DFT results

With HSE06, we obtain for ordered Mg₀.₇₅Cd₀.₂₅Se [Cm] (remark: doubtful: it includes the strain energy of another functional's geometry) a formation energy referenced to the P63mc phases of CdSe and MgSe of 2.230 meV/atom.